DFT results

## orthorhombic BaTm<sub>2</sub>O<sub>4</sub> (Pnma)
r2SCAN results
E<sub>form</sub>: -3.7 eV per atom

## tetragonal YCo (I4<sub>1</sub>/amd), (1 0 3) surface plane
r2SCAN results
surface energy per unit area: 1.5 J m-2

## tetragonal CuNi<sub>4</sub>O<sub>5</sub> (I4/m)
r2SCAN+U results
maximum on-site magnetic moment: 1.65 μ_B
volume magnetization μ<sub>0M</sub>: 0.00 T
energetic preference for ferromagnetism over the lowest-lying alternative ordering: -79 meV per magnetic atom

## AlV2O4 (C2/m)
r2SCAN+U results
E<sub>form</sub>: -2.8 eV per atom

## Co2Pd5PbSeS (I4mm)
r2SCAN results
net magnetization: 0.3 μB per atom

## honeycomb layered Na<sub>3</sub>BiNi<sub>2</sub>O<sub>6</sub>
r2SCAN+U results
K<sub>0</sub>: 111 GPa

## triclinic Ni<sub>3</sub>Bi<sub>2</sub>S<sub>2</sub> (P1)
r2SCAN+rVV10 results
net magnetization: 0.0 μB per atom

## orthorhombic Ba<sub>2</sub>Si<sub>5</sub>N<sub>8</sub> (Pmn2<sub>1</sub>), (1 0 0) surface plane
r2SCAN results
surface energy per unit area: 1.8 J m-2